Computed values

Calculations on a neutral vacant Ag site (5-fold site) in tetragonal LaAg2Al2 (No. 129) (40-atom cell) with DFT (r2SCAN) yield a near-Fermi-level density of states (DOS, window half-width ≈ 0.4 eV) of 0.551 states/eV per atom.
Calculations on triclinic HfZr5C5 (No. 2) with DFT (r2SCAN) yield a near-Fermi-level density of states (DOS, window half-width ≈ 0.4 eV) of 0.298 states/eV per atom.
With TM, we obtain for tetragonal Pt5GaBi (No. 123) a near-Fermi-level density of states (DOS, window half-width ≈ 0.4 eV) of 0.413 states/eV per atom.
Calculations on ZrMo3S7Te (P3m1) with vdW-DF2 yield a near-Fermi-level density of states (DOS, window half-width ≈ 0.4 eV) of 0.196 states/eV per atom.